Simulation summary

Crystal	Symmetry	Case	Method	Remark	Result
Zn$_6$Se$_4$TeS	C222, no. 21	-	PET-MAD-S 1.6 (machine-learned potential)	-	isotropic aggregate V$_S$ 2.383 km/s; Debye temperature Θ$_D$ from the average sound velocity 277.9 K
Y2SbTe	P4/mmm	(110) surface, 15.3 Å film	DFT-HSE06	-	E$_{vac}$ − E$_F$ 3.12 eV
ScNi$_3$B$_2$	Imma, no. 74	neutral Ni antisite on the Sc site (Ni$_{Sc}$), 36 atoms/cell	DFT-HSE06	-	mean density of states in a window of roughly ±0.4 eV centred on E$_F$ 0.310 states/eV per atom
Mo$_2$Rh$_5$Co	Amm2, no. 38	neutral O in an interstitial position (O$_{i}$), 32 atoms/cell	optPBE-vdW	-	mean density of states in a window of roughly ±0.4 eV centred on E$_F$ 0.862 states/eV per atom; spin polarization near the Fermi level 0.39 %; net magnetic moment of the simulation cell (spin only) 2.845 μ_B; maximum site-projected spin moment 0.749 μ_B
MoPt$_2$Si$_3$	Pmc2$_1$, no. 26	neutral Pt antisite on the Si site (Pt$_{Si}$) (next to 4 Mo and 2 Pt), 24-atom supercell, referenced to the pure elements	PET-OMAD-S (machine-learned potential)	-	ΔE$_f$ 2.56 eV
Nb$_4$MoGe$_3$ (101)	I4/mcm, no. 140	film 4.5 angstroms in thickness	DFT-HSE06	-	mean density of states in a window of roughly ±0.2 eV centred on E$_F$ 0.462 states/eV per atom
CaMg$_{14}$Hf	P$\bar{6}$m2, no. 187	neutral Mg vacancy (V$_{Mg}$) (next to 12 Mg), 32 atoms/cell	DFT-r2SCAN	-	mean density of states in a window of roughly ±0.4 eV centred on E$_F$ 0.528 states/eV per atom
CdGeN2	Pna21	(010) surface, 10.3 Å film	r2SCAN+SOC	doubtful: it includes the strain energy of another functional's geometry	γ$_{surf}$ 1.62 J/m2
MgZn$_2$HgSTe$_3$	Amm2, no. 38	-	PET-MAD-S 1.6 (machine-learned potential)	-	isotropic aggregate V$_S$ 1.789 km/s; Debye temperature Θ$_D$ from the average sound velocity 194.4 K
WRh$_3$ (100)	Pmmn, no. 59	film 8.6 angstroms in thickness	DFT-r2SCAN	-	E$_{vac}$ − E$_F$ 5.13 eV
Ga$_2$GeTe	I$\bar{4}$2d, no. 122	-	TASK	-	directional harmonic mean hole mass ⟨1/m$_h$*⟩⁻¹ 0.139 m_0
AuSbTe (110)	C2/c, no. 15	film 4.2 angstroms in thickness	vdW-DF2	-	E$_{vac}$ − E$_{CBM}$ 4.12 eV
ordered Ba$_{0.75}$Ca$_{0.25}$Te	P2/c, no. 13	neutral Ar in an interstitial position (Ar$_{i}$), 32-atom supercell, referenced to the pure elements	DFT-PBEsol	-	ΔE$_f$ 2.00 eV
SrMn$_2$F$_6$ (10$\bar{1}$1)	P$\bar{3}$1m, no. 162	film 7.0 angstroms in thickness	r2SCAN+rVV10	-	ionisation energy 5.01 eV
Br₄Cl₂IrK₂	C2/m, No. 12	(001) surface plane, film 11.7 angstroms in thickness	DFT-HSE06	doubtful	E$_{vac}$ − E$_{CBM}$ 5.75 eV
Mo$_3$Ir$_2$Cu$_3$	R32, no. 155	-	DFT-r2SCAN	-	a 7.119 Å; c lattice constant 7.653 Å
simple cubic Po (311)	-	film 8.0 angstroms in thickness	r2SCAN+D3(BJ)	-	mean density of states in a window of roughly ±0.2 eV centred on E$_F$ 0.328 states/eV per atom
Y$_5$RuAg$_4$	-	film, in (101) orientation,, slab thickness of about 10 Å, surface indexed in the ordered cell	MGGAC	-	E$_{vac}$ − E$_F$ 3.52 eV
CoPdGe2Si2	R3m	Sn substituting for Si (4-fold site), 1 in 8	SevenNet-0 (machine-learned potential)	-	energy of substitution 0.09 eV
Ta$_3$MnIr$_4$	Cmmm, no. 65	-	OFR2	-	mean density of states in a window of roughly ±0.4 eV centred on E$_F$ 0.591 states/eV per atom; spin polarization near the Fermi level 2.59 %; maximum site-projected spin moment 2.292 μ_B
CaCu$_3$O$_4$	Pm$\bar{3}$n, no. 223	-	DFT-PBEsol	-	mean density of states in a window of roughly ±0.4 eV centred on E$_F$ 0.399 states/eV per atom
TiCoNi2Al2	-	(010) film, about 12 Å thick (on the ordered crystal's own axes), with Ge for the outermost Al	DFT-PBEsol	-	E$_{vac}$ − E$_F$ 4.80 eV
Sc$_3$Sb$_2$Te	C2/m, no. 12	-	DFT-PBEsol	doubtful: it relaxed to a cell whose proportions differ from the given one's by over 8%	mean density of states in a window of roughly ±0.2 eV centred on E$_F$ 0.377 states/eV per atom; G$_H$ 40.94 GPa; Young's modulus E in the Hill approximation 103.1 GPa; Poisson's ratio from the Hill-averaged bulk and shear moduli 0.259; v$_L$ (polycrystal) 4.690 km/s; isotropic aggregate V$_S$ 2.673 km/s
TiMo$_2$TaS$_8$	P$\bar{6}$m2, no. 187	neutral Mo vacancy (V$_{Mo}$), 36 atoms/cell	rVV10	-	mean radial shift ⟨Δr⟩ of the defect's first neighbours (negative if inward) 0.035 Å; greatest distance moved by any host atom 0.354 Å